formula, symmetry, functional, result
C12H15N5O5, No. 2, r2SCAN+rVV10, distance between the nearest hydrogen and nitrogen atoms 1.01 Å; distance between the nearest carbon and hydrogen atoms 1.08 Å; distance between the nearest carbon and oxygen atoms 1.22 Å; distance between the nearest oxygen and nitrogen atoms 1.24 Å; distance between the nearest carbon and nitrogen atoms 1.35 Å
Li6MgH8, No. 225, r2SCAN, distance between the nearest magnesium and hydrogen atoms 1.92 Å; distance between the nearest lithium and hydrogen atoms 2.04 Å
SrMoN3, No. 1, r2SCAN, NN N–N separation 1.41 Å; distance between the nearest molybdenum and nitrogen atoms 1.76 Å; distance between the nearest strontium and nitrogen atoms 2.58 Å
Tl3Cr2HfSe6, C2/m, r2SCAN, distance between the nearest chromium and selenium atoms 2.59 Å; distance between the nearest hafnium and selenium atoms 2.67 Å; distance between the nearest thallium and selenium atoms 3.33 Å
MgV2O6, No. 4, r2SCAN, distance between the nearest vanadium and oxygen atoms 1.61 Å; distance between the nearest magnesium and oxygen atoms 2.01 Å
Y5Al, No. 123, r2SCAN, distance between the nearest yttrium and aluminum atoms 3.17 Å; NN Y–Y separation 3.54 Å
Ca6AsN2Br3, No. 12, r2SCAN, distance between the nearest calcium and nitrogen atoms 2.49 Å; distance between the nearest calcium and arsenic atoms 2.81 Å; distance between the nearest calcium and bromine atoms 2.97 Å
K6Be8O11, No. 2, r2SCAN, distance between the nearest beryllium and oxygen atoms 1.54 Å; distance between the nearest potassium and oxygen atoms 2.53 Å